Cs3Cd2Cl4F3 in Imm2, no. 44 was studied in r2SCAN+rVV10, where its conduction-band effective mass equals 0.49 m₀.
Within r²SCAN, Zn2InCr3S8 in R-3m, no. 166 is found to have a conduction-band effective mass of 0.93 m₀.